Computed values

Formula  Space group  Case  Method  Remark  Substitution energy [eV]
TlRbI2  R3m  point defect Pb_{Tl}, 1/7 substitution  optB86b-vdW  doubtful: it includes the strain energy of another functional's geometry  1.75
La4Ga3Sn  Pmm2  Zn substituting for Ga (site 1 of 3), 1 in 12  HSE  -  1.01
Hf4SbAs2P  P-6m2  point defect Ag_{Sb}, 1/4 substitution  GGA-PBEsol  -  2.06
Al3Ag4  I4mm  point defect Pb_{Al} (site 1 of 3), 1/15 substitution  r2SCAN+SOC  doubtful  1.12
B2 RuTi  -  point defect Sr_{Ti}, 1/16 substitution  HSE  doubtful: it includes the strain energy of another functional's geometry  5.52
Al6PAs5  C222  point defect Te_{As} (site 1 of 3), 1/10 substitution  HSE  -  1.41
AlGa5AsSb5  Pm  point defect Sn_{Ga} (site 5 of 5), 1/20 substitution  PET-OMat-S+D3(BJ) (machine-learned potential)  -  0.53
BaZrO3  I4/mcm  Re substituting for Zr, 1 in 6  r2SCAN+rVV10  doubtful: it includes the strain energy of another functional's geometry  6.48
Sc5InAl2  I4/mcm  Ti substituting for Sc (6-fold site), 1 in 20  rev-vdW-DF2  doubtful: it includes the strain energy of another functional's geometry  0.55
GaAgO2  Pna21  point defect Cd_{Ga}, 1/8 substitution  r2SCAN+D3(BJ)-ATM  -  3.85
MgInAlTe4  I-4  Pb substituting for In, 1 in 5  GGA-PBEsol  -  0.89
Mo3W4Ta  Pmmm  point defect Cr_{Mo} (site 1 of 2), 1/12 substitution  HSE  -  1.41
Zr2Ni2GeSb  Fdd2  Hf substituting for Zr, 1 in 8  PET-MAD-S 1.6 (machine-learned potential)  -  0.27
Mo7Cr  R-3m  W substituting for Cr, 1 in 4  HSE  -  -1.41
wurtzite-derived MgGeN2  -  point defect Sn_{Ge}, 1/8 substitution  PET-OMat-S (machine-learned potential)  -  1.14
beta-TeI  C2/m  Sb substituting for Te (5-fold site), 1 in 12  DFT-LDA  doubtful: it includes the strain energy of another functional's geometry  0.25
2H-WTe2  -  point defect Ge_{Te}, 1/16 substitution  DFT-LDA  doubtful: it includes the strain energy of another functional's geometry  1.69
Ni5Cu3In4  P3m1  Pb substituting for In (next to 3 Cu, 3 In and 8 Ni), 1 in 12  GGA-PBEsol  -  0.97
Pt9ZnSn2  P4/mmm  Bi substituting for Sn, 1 in 8  PET-OMAD-S (machine-learned potential)  -  1.42
chalcopyrite ZnSnAs2  I-42d  Fe substituting for Zn, 1 in 8  r²SCAN  -  1.17
Sn3S3Se2Te  P1  point defect Bi_{Te}, 1/4 substitution  SG4  doubtful: it includes the strain energy of another functional's geometry  0.39
nevskite (BiSe)  P-3m1  point defect Ta_{Bi} (site 1 of 3), 1/18 substitution  PET-OMat-S+D3(BJ) (machine-learned potential)  -  0.72
Co7RuTa3Ti  R3m  point defect Fe_{Ru}, 1/4 substitution  MACE-MPA-0 (machine-learned potential)  -  -0.03
YCu3Se3  R-3  Ni substituting for Cu, 1 in 12  r²SCAN  -  0.47
Au2NaK3Sb2  Pm  point defect Cd_{Au}, 1/8 substitution  rev-vdW-DF2  doubtful: it includes the strain energy of another functional's geometry  0.68
SnNi3  P63/mmc  point defect Ag_{Sn}, 1/6 substitution  r2SCAN+rVV10  -  1.81
AgPt3La2Ge4  C222  point defect Ga_{Ge} (site 3 of 3), 1/12 substitution  r²SCAN  -  0.03
AuKRbAs  Ama2  point defect Zn_{Au}, 1/8 substitution  GGA-PBEsol  doubtful  0.95
ZnMoO4  P2/c  Mg substituting for Mo, 1 in 4  SOGGA11  doubtful: it includes the strain energy of another functional's geometry  7.72
hP12-WB2  -  point defect Se_{B} (site 3 of 3), 1/32 substitution  HSE  -  4.80
Sc4Si3  I-43d  Ge substituting for Si, 1 in 12  TM  doubtful: it includes the strain energy of another functional's geometry  -0.27
GaCdNO  Pca21  point defect Pb_{Ga}, 1/8 substitution  r²SCAN  -  3.46